{"formula": "SrCaSn2O6", "sg": "Pmn21", "case": "(010) surface, ending in 2 O over SrO", "xc": "r²SCAN", "outer atoms move out from slab middle (O) [Å]": -0.21}
{"formula": "LiPrO2", "sg": "P21/c", "case": "Li vacancy, in the growth that favours it most", "xc": "r²SCAN with HSE06 band edges", "remark": "further charges may be stable", "formation energy with Fermi level in mid gap [eV]": -0.17}
{"formula": "(101) CuZn2AlS4 surface", "sg": "I-42m, #121", "case": "outermost layer a half-occupied layer of Cu, subsurface S, from the bulk band edges", "xc": "HSE06", "ionization energy [eV]": 6.34}
{"formula": "alpha-gallium nitride", "case": "scandium-for-gallium substitution neighboring a gallium monovacancy (Sc_Ga–V_Ga)", "xc": "HSE06", "remark": "Sc_Ga–v_Ga can rearrange into a lower defect", "transition level above valence band (+1/0) [eV]": 0.57, "transition level below conduction band (+1/0) [eV]": 2.63, "transition level above valence band (0/-1) [eV]": 1.32, "transition level below conduction band (0/-1) [eV]": 1.88, "transition level above valence band (-1/-2) [eV]": 1.81, "transition level below conduction band (-1/-2) [eV]": 1.38}
{"formula": "Pt2Te3", "sg": "R-3m, #166", "case": "dilute solid solution of aluminum", "xc": "r²SCAN+rVV10", "remark": "it replaces Te; with a chemical potential of -0.52 eV for the replaced atom", "heat of solution from its element [eV]": -0.48}
{"formula": "BaSi7P10", "sg": "P1", "case": "P on Si's site, site 1a at 0.67 0.38 0.17, in the growth that favours it most", "xc": "r²SCAN with HSE06 band edges", "remark": "further charges may be stable", "formation energy with Fermi level in mid gap [eV]": 0.46}
{"formula": "Ag2BeGeS4", "sg": "I-4, #82", "case": "sulfur monovacancy (V_S)", "xc": "HSE06", "transition level above valence band (+2/0) [eV]": 0.54, "transition level below conduction band (+2/0) [eV]": 2.12}
{"formula": "GeAsTe3", "sg": "P-31m, #162", "case": "neutral arsenic monovacancy (V_As), As-rich", "xc": "r²SCAN+rVV10", "formation energy [eV]": 1.11}